Simulation summary

Formula, System, Functional, Remark, Result
bare (110) face of molybdenum, "reaction Ru(tmm)(CO)3 → Ru(tmm)(CO)2* + CO* (Ru(tmm)(CO)3 = tricarbonyl(trimethylenemethane)ruthenium) at a full inhibitor layer of butanal (bound by butanal → C4H7O* + ½ H2; 5.9 per nm²), less one molecule per cell,, 1.54 nm² of surface per supercell", r²SCAN+rVV10, "not checked against measurements; a spectator ligand has slipped on or left its metal; the inhibitors move aside, over an unknown barrier", reaction energy from the separated reactants to the adsorbed products 0.12 eV
surface reaction CH2CHCH2* → CH2CHCH* + H* on the Si-terminated PtSi(011) surface (axes b < a < c), -, rev-vdW-DF2, not checked against measurements, reaction energy at infinite separation of the adsorbed species -0.36 eV
the reaction HCN* → CH* + N* on Al-terminated Al3Ta(110), -, r²SCAN+rVV10//rev-vdW-DF2, not checked against measurements, reaction energy at infinite separation of the adsorbed species -0.45 eV
the reaction SiICH2CHCH2* → SiCH2CHCH2* + I* on Si-terminated CoSi2(111), -, RPBE//rev-vdW-DF2, not checked against measurements, reaction energy at infinite separation of the adsorbed species -0.57 eV
bare (0001) face of ruthenium, "reaction [C4H9S]* + HfCp2Cl2 → Cl* + [C4H9S]Hf(C5H5)2Cl (HfCp2Cl2 = dichlorobis(cyclopentadienyl)hafnium) at a full inhibitor layer of butanethiol (bound by BuSH → C4H9S* + ½ H2; 5.7 per nm²), less one molecule per cell,, 1.57 nm² of surface per supercell", rev-vdW-DF2//r²SCAN+rVV10, not checked against measurements, reaction energy between isolated reactants and isolated products 1.07 eV
"Si(001)-(2×1):H surface, apart from the reacting sites", "reaction Cl* + H* → HCl(g) (recombinative desorption) at neighbouring atoms of two dimers in one row (Si-Cl and Sn-H), slab model with a 2.36 nm² lateral cell", r²SCAN+rVV10, not checked against measurements, "E_rxn to fully separated products 2.55 eV; reaction energy, final state = products on the surface before desorption 2.21 eV; ΔE_des of the gaseous product 0.34 eV"
"Si(100)-(2×1), with one I on each dimer atom", "etch step (*Si)2(*SiI)SiI + I2(g) → (*Si)(*SiI)SiI2 + *SiI (I2 breaking the Si-Si back bond), 1.18 nm² cell", rev-vdW-DF2//r²SCAN+rVV10, "not checked against measurements; a ligand bridges two atoms, which the equation doesn't show; includes the strain of a crowded layer", reaction energy ΔE_r (product relative to isolated reactants) 2.11 eV
a-SiO2 (4.1 OH/nm²), "reaction AcOH → OAc* + H* (by O-H scission, opening one of the surface's Si-O bonds; AcOH = acetic acid), 1.45 nm² of surface per supercell", rev-vdW-DF2//r²SCAN+rVV10, not checked against measurements; one patch of a glass that a learned potential made; the slab has a lower form, reaction energy from the separated reactants to the adsorbed products -0.66 eV
Ir(CH2CHCH2)(CO)2* → Ir(CH2CHCH2)(CO)* + CO* on Ir(211), -, RPBE//rev-vdW-DF2, this method puts whole depositions too far uphill, reaction energy at infinite separation of the adsorbed species -0.87 eV
dissociation of cyclo[C(CH2CH3)(SiI)CHCHCHCH]* into cyclo[C(CH2CH3)(Si)CHCHCHCH]* and I* on the Si-terminated IrSi(011) surface (axes b < a < c), -, r²SCAN+rVV10//rev-vdW-DF2, not checked against measurements, reaction energy at infinite separation of the adsorbed species 0.19 eV
dissociation of adsorbed SiF3I into adsorbed SiF3 and I on Mo/Si-terminated tetragonal MoSi2(110), -, rev-vdW-DF2, not checked against measurements, reaction energy at infinite separation of the adsorbed species -1.43 eV
OH-terminated anatase TiO2(001) with 4.7 terminal OH groups per nm², "reaction O-H* + O-Ti(OiPr)3* → (O)2Ti(OiPr)2* + iPrOH (later ligand exchange; following O-H* + Ti(OiPr)4 → O-Ti(OiPr)3* + iPrOH; the grafted Ti is bonded to one O and one OH of the surface), slab model with a 1.28 nm² lateral cell", rev-vdW-DF2//r²SCAN+rVV10, not checked against measurements, "E_rxn to fully separated products 1.32 eV; energy change of reaction to the separated products at the most favorable site identified 0.54 eV; reaction energy, final state = products on the surface before desorption 0.08 eV; ΔE_des of the gaseous product 1.24 eV"
reaction Al(CH3)2* + ScI3* → Al(CH3)2I* + ScI2* on the Al/Sc-terminated Al3Sc(111) surface, -, r²SCAN+rVV10//rev-vdW-DF2, this method puts whole depositions too far uphill, reaction energy at infinite separation of the adsorbed species 1.05 eV
surface reaction CH2CH* + O* ⟶ C2H2* + OH* on the Rh(211) slab, -, RPBE//rev-vdW-DF2, not checked against measurements, reaction energy at infinite separation of the adsorbed species -0.25 eV
amorphous HfO2 with 6.7 OH per nm², "reaction O-H* + Ru(EtCp)2 → O-Ru(EtCp)* + EtCpH (Ru(EtCp)2 = bis(ethylcyclopentadienyl)ruthenium), 1.19 nm² cell", r²SCAN+rVV10, not checked against measurements; one patch of a glass that a learned potential made, "reaction energy from the separated reactants to the adsorbed products -0.10 eV; reaction energy between isolated reactants and isolated products 1.28 eV; reaction energy between isolated reactants and isolated products, surface annealed 1.17 eV; gaseous product desorption energy 1.38 eV"
Ni(C2H4)Cl* dissociation into NiCl* and C2H4* on the Al/Ni-terminated NiAl(110) surface, -, rev-vdW-DF2, this method puts whole depositions too far uphill, reaction energy at infinite separation of the adsorbed species 0.71 eV
dissociation of adsorbed CH2C(CH)OH into adsorbed CHC(CH)OH and H on Ni(111), -, r²SCAN+rVV10//rev-vdW-DF2, not checked against measurements, reaction energy at infinite separation of the adsorbed species -0.09 eV
the reaction CN* → C* + N* on Si-terminated TaSi2(10-12), -, r²SCAN+rVV10//rev-vdW-DF2, not checked against measurements; the surface itself rearranges, reaction energy at infinite separation of the adsorbed species -0.53 eV
dissociation of adsorbed Ru(PF3) into adsorbed Ru and adsorbed PF3 on the Al-terminated RuAl(100) surface, -, rev-vdW-DF2, this method puts whole depositions too far uphill; an adsorbate has partly split, reaction energy at infinite separation of the adsorbed species 0.12 eV
"amorphous WO3 with an OH density of 4.1 nm⁻², as a model of native W oxide", "reaction O-H* + MoO2Cl2 → O-MoO2Cl* + HCl at a full inhibitor layer of bis(dimethylamino)dimethylsilane (bound by SiMe2(NMe2)2 + 2 H* → SiC4H13N* + C2H7N; 2.0 per nm²), less one molecule per cell,, 1.46 nm² of surface per supercell", optB88-vdW//r²SCAN+rVV10, not checked against measurements; one patch of a glass that a learned potential made, reaction energy from the separated reactants to the adsorbed products -1.18 eV; reaction energy between isolated reactants and isolated products -0.58 eV
the reaction CH3CNHCH2* → CH3CNCH2* + H* on Ni/Si-terminated NiSi(111), -, RPBE//rev-vdW-DF2, not checked against measurements, reaction energy at infinite separation of the adsorbed species -0.17 eV
bare W(110), "reaction [C3H7O]* + Mo(CO)6 → [C3H7O]Mo(CO)5* + CO at a full inhibitor layer of isopropanol (bound by iPrOH → C3H7O* + ½ H2; 4.0 per nm²), less one molecule per cell,, 1.48 nm² cell", r²SCAN+rVV10, not checked against measurements; other bonds change too, reaction energy from the separated reactants to the adsorbed products -3.49 eV; reaction energy between isolated reactants and isolated products -3.38 eV
wurtzite-type CoO(0001) surface with a bridging OH coverage of 5.7 nm⁻² (model of the native oxide of Co), "reaction O-H* + RuCp2 → O-Ru(C5H5)* + CpH (RuCp2 = bis(cyclopentadienyl)ruthenium), 1.40 nm² of surface per supercell", r²SCAN+rVV10, not checked against measurements, "reaction energy from the separated reactants to the adsorbed products 0.32 eV; reaction energy between isolated reactants and isolated products 1.48 eV; reaction energy between isolated reactants and isolated products, surface annealed 1.33 eV; gaseous product desorption energy 1.16 eV"
reaction NbCp(CO)4* → Nb(cyclo[CCHCHCHCH])(CO)4* + H* on Si-terminated NbSi2(10-12), -, optB88-vdW//rev-vdW-DF2, this method puts whole depositions too far uphill; the surface itself rearranges, reaction energy at infinite separation of the adsorbed species -0.32 eV